DFT results

* Mg$_{5}$CdSe$_{6}$ (P31m): SCAN+rVV10 (remark: doubtful: it includes the strain energy of another functional's geometry) mixing enthalpy with respect to P63mc CdSe and P63mc MgSe 0.636 meV per atom